First-principles data

BiBr3 (P2_1/c, no. 14) / r2SCAN+D4 / calculated bandgap 2.9 eV
Ca2IClF2 (P4mm) / DD-r2SCANH with spin-orbit coupling / calculated bandgap 6.4 eV
LuTeCl (Pmmn, no. 59) / hybrid DFT (HSE06) / calculated bandgap 1.7 eV
KSm2CuSe4 (Cmcm) / hybrid DFT (HSE06) (remark: 4f levels left out) / calculated bandgap 1.6 eV
distorted antiperovskite Ca3AsN / hybrid DFT (HSE06) / calculated bandgap 1.7 eV
ordered Rb0.5K0.5Se (P-62m, no. 189) / hybrid DFT (HSE06) / calculated bandgap 1.9 eV
Pd6Tb2P (Fm-3m, no. 225) / DFT (r2SCAN) (remark: 4f levels left out) / calculated bandgap 0.0 eV
Ba2Cu2HfSe5 (C2/m) / hybrid DFT (HSE06) / calculated bandgap 0.8 eV
In4Ca5Rb6Cl20 (P1, no. 1) / hybrid DFT (HSE06) / calculated bandgap 4.3 eV
MgC2 (P4_2/mnm, no. 136) / hybrid DFT (HSE06) / calculated bandgap 3.8 eV
RaSrAs2 (P-62m) / hybrid DFT (HSE06) / calculated bandgap 0.8 eV
Au2O(SeO3)2 (Pba2) / hybrid DFT (HSE06) / calculated bandgap 3.0 eV